Calculated properties

| crystal | functional | remark | breaking Mo-C bond distance at the TS [Å] | ν_imag of the transition state (magnitude, slab frozen) [1/cm] | net Bader charge of the adsorbate at the transition state [e] | ZPE(TS) − ZPE(reactant state) [eV] |
|---|---|---|---|---|---|---|
| reaction Mo(CH2CHCH2)Cp(CO)2* → Mo(CH2CHCH2)(CO)2* + (Cp)* on Mo(321) | rev-vdW-DF2 | the barrier may be far too high, as the path may not begin at the reactant's lowest pose | 3.35 | 84 | -2.96 | 0.02 |